Calculated properties

* PtSnO4 (space group Cmmm): r²SCAN shifted to the HSE06 gap refractive index n_a at 589 nm 2.39, n_b(589 nm) 2.29, refractive index n_c at 589 nm 2.58
* C4H9ClO2S (space group P21/c): r²SCAN+rVV10 shifted to the HSE06 gap refractive index n_a at 589 nm 1.62, refractive index at 589 nm normal to the ab plane 1.70, n_b(589 nm) 1.70
* NaAgPb2Cl6 (space group R3): r²SCAN+rVV10 shifted to the HSE06 gap index of refraction at 589 nm for light polarized perpendicular to the c-axis 2.00, refractive index n_c at 589 nm 1.95
* Mg3Ni3MnO8 (space group R-3m): r²SCAN+U shifted to the HSE06 gap index of refraction at 589 nm for light polarized perpendicular to the c-axis 2.06, refractive index n_c at 589 nm 2.03
* MnAl2Te4 (space group P-42m): r²SCAN+rVV10 shifted to the HSE06 gap index of refraction at 589 nm for light polarized perpendicular to the c-axis 2.87, refractive index n_c at 589 nm 2.91
* YAg2GaS4 (space group P1): r²SCAN shifted to the HSE06 gap n(589 nm) at 35° from c 2.61, index of refraction at 26° to the a-axis for a wavelength of 589 nm 2.68, 589 nm refractive index along an indicatrix axis inclined at 52° to b 2.73
* C17H12O3S (space group P2_1): r²SCAN+rVV10 shifted to the HSE06 gap n(589 nm) at 26° from c 1.42, n_b(589 nm) 1.89, index of refraction at 15° to the a-axis for a wavelength of 589 nm 1.94
* CaPt(PO4)2 (space group P-3): r²SCAN shifted to the HSE06 gap index of refraction at 589 nm for light polarized perpendicular to the c-axis 1.95, refractive index n_c at 589 nm 2.05
* Mg2(AsO4)F (space group Cc): r²SCAN shifted to the HSE06 gap n_b(589 nm) 1.63, index of refraction at 7° to the a-axis for a wavelength of 589 nm 1.63, refractive index (589 nm, nearly ⊥ ab plane) 1.64
* K2MnBr6 (space group P21/c): r²SCAN+U+rVV10 shifted to the HSE06 gap n(589 nm) at 60° from c 1.32, index of refraction at 25° to the a-axis for a wavelength of 589 nm 1.14, n_b(589 nm) 1.20
* KGdBeSe3 (space group Cmcm): r²SCAN+rVV10 shifted to the HSE06 gap refractive index n_a at 589 nm 2.49, n_b(589 nm) 2.30, refractive index n_c at 589 nm 2.47
* CdPdNpO6 (space group P-31c): r²SCAN shifted to the HSE06 gap index of refraction at 589 nm for light polarized perpendicular to the c-axis 2.75, refractive index n_c at 589 nm 2.39
* MgScRhO4 (space group Imma): r²SCAN shifted to the HSE06 gap refractive index n_a at 589 nm 2.14, n_b(589 nm) 2.23, refractive index n_c at 589 nm 2.14
* YAgBi2S5 (space group Cmc2_1): r²SCAN shifted to the HSE06 gap+SOC refractive index n_a at 589 nm 3.61, n_b(589 nm) 3.51, refractive index n_c at 589 nm 3.45
* SrLaCuSe3 (space group Pnma): r²SCAN+rVV10 shifted to the HSE06 gap refractive index n_a at 589 nm 2.85, n_b(589 nm) 2.83, refractive index n_c at 589 nm 2.82
* LiAg2PdCl6 (space group P1): r²SCAN shifted to the HSE06 gap refractive index n_c at 589 nm 1.97, 589 nm refractive index along an indicatrix axis inclined at 44° to b 2.22, index of refraction at 45° to the a-axis for a wavelength of 589 nm 2.29
* NaAg2InCl6 (space group R3): r²SCAN+rVV10 shifted to the HSE06 gap index of refraction at 589 nm for light polarized perpendicular to the c-axis 1.89, refractive index n_c at 589 nm 1.86
* LiAgSe (space group Pmn21): r²SCAN shifted to the HSE06 gap refractive index n_a at 589 nm 2.64, n_b(589 nm) 2.72, refractive index n_c at 589 nm 2.52
* C11H11BrN2O2 (space group P2_1): r²SCAN+rVV10 shifted to the HSE06 gap index of refraction at 47° to the a-axis for a wavelength of 589 nm 1.65, n_b(589 nm) 1.94, n(589 nm) at 29° from c 2.40
* NaUCl4 (space group C2/m): r²SCAN+rVV10 shifted to the HSE06 gap index of refraction at 42° to the a-axis for a wavelength of 589 nm 1.81, n(589 nm) at 30° from c 1.82, n_b(589 nm) 2.10
* BiUTiO6 (space group P-31c): r²SCAN+U shifted to the HSE06 gap index of refraction at 589 nm for light polarized perpendicular to the c-axis 2.41, refractive index n_c at 589 nm 2.27
* Zn2InCr3S8 (space group R-3m): r²SCAN shifted to the HSE06 gap index of refraction at 589 nm for light polarized perpendicular to the c-axis 2.97, refractive index n_c at 589 nm 2.92
* RhVO4 (space group I4_1md): r²SCAN shifted to the HSE06 gap index of refraction at 589 nm for light polarized perpendicular to the c-axis 4.75, refractive index n_c at 589 nm 5.49
* BaAu2GeSe2S2 (space group C2): r²SCAN+rVV10 shifted to the HSE06 gap index of refraction at 30° to the a-axis for a wavelength of 589 nm 2.74, n(589 nm) at 14° from c 2.96, n_b(589 nm) 2.99
* Ag2CuTaTe4 (space group P-42m): r²SCAN+rVV10 shifted to the HSE06 gap index of refraction at 589 nm for light polarized perpendicular to the c-axis 3.29, refractive index n_c at 589 nm 3.56
* CaIr2O6 (space group P-31m): r²SCAN shifted to the HSE06 gap index of refraction at 589 nm for light polarized perpendicular to the c-axis 3.03, refractive index n_c at 589 nm 2.33
* alpha-NaFeO2 (space group R-3m): r²SCAN+U shifted to the HSE06 gap index of refraction at 589 nm for light polarized perpendicular to the c-axis 2.14, refractive index n_c at 589 nm 1.91
* C10H11NO2 (space group P21): r²SCAN+rVV10 shifted to the HSE06 gap index of refraction at 16° to the a-axis for a wavelength of 589 nm 1.62, n(589 nm) at 34° from c 1.77, n_b(589 nm) 1.81
* KCu2TiCl8 (space group P-1): r²SCAN+U+rVV10 shifted to the HSE06 gap n(589 nm) at 35° from c 1.75, n(589 nm) at 56° from c 1.93, index of refraction at 20° to the a-axis for a wavelength of 589 nm 2.23
* Ni2O(SO4) (space group C2/m): r²SCAN+U shifted to the HSE06 gap n(589 nm) at 8° from c 1.74, 589 nm index of refraction with vibration direction approximately normal to (100) 1.76, n_b(589 nm) 1.76
* CsRb2CuCl5 (space group Ibam): r²SCAN+rVV10 shifted to the HSE06 gap refractive index n_a at 589 nm 1.71, n_b(589 nm) 1.72, refractive index n_c at 589 nm 1.79
* CsMnSe2 (space group C2/c): r²SCAN+rVV10 shifted to the HSE06 gap refractive index n at 589 nm for polarisation normal to (100) 1.97, refractive index at 589 nm nearly normal to the ac plane 2.71, n(589 nm) at 6° from c 2.94